Calculated properties

According to PET-OMat-S (machine-learned potential), RuCo2CuRh2Al6 (Pmm2) has a lowest optical-branch frequency at the BZ center (negative for an imaginary mode) of 124.9 cm⁻¹. At the vdW-DF-cx level, hexagonal SiHBr₃ (P6₃) (under 8 GPa) shows a lowest optical-branch frequency at the BZ center (negative for an imaginary mode) of 73.22 cm⁻¹. At the PET-OMat-S (machine-learned potential) level, monoclinic Pt₃Ni₄ (C2/m) shows a lowest optical-branch frequency at the BZ center (negative for an imaginary mode) of 95.96 cm⁻¹. At the SevenNet-0 (machine-learned potential) level, monoclinic ordered Ti₂In₀.₅Ga₀.₅ (C2/m) (remark: doubtful: it relaxed to a cell whose proportions differ from the given one's by over 8%) shows a lowest optical-branch frequency at the BZ center (negative for an imaginary mode) of 34.26 cm⁻¹. According to SevenNet-l3i5+D3(BJ) (machine-learned potential), KGdSeS (P2/m) has a lowest optical-branch frequency at the BZ center (negative for an imaginary mode) of 58.86 cm⁻¹. At the MACE-MPA-0+D3(BJ) (machine-learned potential) level, monoclinic Cu₂HgIn₂Se₅ (Cm) shows a lowest optical-branch frequency at the BZ center (negative for an imaginary mode) of 22.32 cm⁻¹. At the SevenNet-l3i5 (machine-learned potential) level, hexagonal Zr₂CoAs₂ (P6₃/mmc) shows a lowest optical-branch frequency at the BZ center (negative for an imaginary mode) of -61.41 cm⁻¹. According to PBEsol, trigonal ordered In₀.₅Ga₀.₅As (P3m1) has a lowest optical-branch frequency at the BZ center (negative for an imaginary mode) of 42.76 cm⁻¹. According to SevenNet-0 (machine-learned potential), monoclinic WSn₃S₅Se₃ (Cm) has a lowest optical-branch frequency at the BZ center (negative for an imaginary mode) of 35.16 cm⁻¹. According to PBEsol, trigonal IrNi₄Ag (P3m1) has a lowest optical-branch frequency at the BZ center (negative for an imaginary mode) of 47.44 cm⁻¹. According to rVV10, triclinic C₂H₂BClF₃N (P-1) (under 0.5 GPa) has a lowest optical-branch frequency at the BZ center (negative for an imaginary mode) of 44.34 cm⁻¹. At the PBEsol level, CaLaGaGe (Amm2) shows a lowest optical-branch frequency at the BZ center (negative for an imaginary mode) of 99.29 cm⁻¹. At the PBEsol level, In2AsB2P5 (I-4m2) shows a lowest optical-branch frequency at the BZ center (negative for an imaginary mode) of -43.12 cm⁻¹. According to PBEsol, 36H-SiC (P3m1) has a lowest optical-branch frequency at the BZ center (negative for an imaginary mode) of 25.80 cm⁻¹, a relative permittivity εr (electronic contribution, averaged over directions) of 7.180, a static refractive index n(0) averaged over directions of 2.680 and a birefringence n∥ − n⊥ relative to the optic axis of 0.047. Experiment gives SiC (3C, F-43m) an electronic permittivity of 6.52. Experiment gives SiC (phase not stated) a size of the birefringence of 0.043 (visible). Experiment gives SiC (wurtzite, P63mc) a refractive index of 2.648 (at 589.5 nm). According to PBEsol, TaRh (Cmmm) has a lowest optical-branch frequency at the BZ center (negative for an imaginary mode) of 53.26 cm⁻¹. According to MACE-MPA-0 (machine-learned potential), rhombohedral Pr₂PdZnO₆ (R-3) has a lowest optical-branch frequency at the BZ center (negative for an imaginary mode) of -41.25 cm⁻¹. According to PBEsol, Ga2B4AsSb5 (Pmm2) has a lowest optical-branch frequency at the BZ center (negative for an imaginary mode) of 45.69 cm⁻¹. At the r2SCAN level, tetragonal ZnIn₂PbAs₄ (I-42m) shows a lowest optical-branch frequency at the BZ center (negative for an imaginary mode) of 52.41 cm⁻¹. According to PBEsol, rhombohedral ScLuO₃ (R-3c) has a lowest optical-branch frequency at the BZ center (negative for an imaginary mode) of -250.3 cm⁻¹. According to HSE06, tetragonal La₂TiZnAs₂O₂ (P-4m2) has a lowest optical-branch frequency at the BZ center (negative for an imaginary mode) of 62.56 cm⁻¹. According to MACE-MPA-0 (machine-learned potential), orthorhombic In₂CuMnS₄ (Amm2) has a lowest optical-branch frequency at the BZ center (negative for an imaginary mode) of 41.95 cm⁻¹. According to SevenNet-l3i5 (machine-learned potential), monoclinic CuSnGeO₅ (C2/c) has a lowest optical-branch frequency at the BZ center (negative for an imaginary mode) of 41.75 cm⁻¹. According to PBEsol, rhombohedral CsScS₂ (R-3m) has a lowest optical-branch frequency at the BZ center (negative for an imaginary mode) of 73.22 cm⁻¹. At the PET-OMat-S (machine-learned potential) level, orthorhombic Zr₄TiVN₆ (Amm2) shows a lowest optical-branch frequency at the BZ center (negative for an imaginary mode) of 108.1 cm⁻¹.